DFT results

| Formula | Symmetry | System | Method | Result | observed |
|---|---|---|---|---|---|
| Cs3Ag2Pb2Cl9 | Cmce | - | DFT-r2SCAN | maximum eigenvalue of the hole effective-mass tensor 16.38 m₀; VB1–VB2 splitting at the VBM 0.38 eV; closest approach in energy of the next band to the lowest conduction band in the vicinity of the CBM 0.79 eV; closest approach in energy of the top valence band to the next lower band around the VBM 0.27 eV; magnitude of the exchange splitting of the conduction band edge 0.00 eV; splitting between the spin-up and spin-down valence band maxima 0.00 eV | - |
| WMo3Se2S6 | P-6m2 | - | r2SCAN+D4 | theoretical density 6.05 g/cc; E_compound − E_competing phases 24 meV/atom | - |
| NaLi2Cu3N2 | C2, monoclinic | - | DFT-r2SCAN | average volume per atom 13.8 Å³ per atom | - |
| CdTiO3 | R3c | - | DFT-r2SCAN | theoretical density 6.12 g/cc; E_compound − E_competing phases 30 meV/atom; cohesion energy 5.37 eV/atom | CdTiO3 (orthorhombic, Pnma): density 6.5 g/cm³ (298 K) |
| BaCaAs | I4/mmm, tetragonal | - | r2SCAN+rVV10 | E_compound − E_competing phases 2 meV/atom; DOS at the Fermi level 0.23 per eV per atom | - |
| Pb2PoSe | Fd-3m, cubic | - | r2SCAN, of the electrons alone, at long wavelengths | optical birefringence 0.000; refraction index 4.969 | - |
| γ-glycine (C2H5O2N) | - | - | r2SCAN+D4 | theoretical density 1.65 g/cc; E_compound − E_competing phases 93 meV/atom | - |
| Na2CuSb | Cmcm, orthorhombic | temperature: 600, doping: 19 | a relaxation time of 10 fs in r2SCAN | peak thermoelectric power factor (PF) for electrons at 600 K with a constant relaxation time of 10 fs 24.1 μW/(cm K²); maximum p-type power factor at 600 K (τ = 10 fs) 36.6 μW/(cm K²) | - |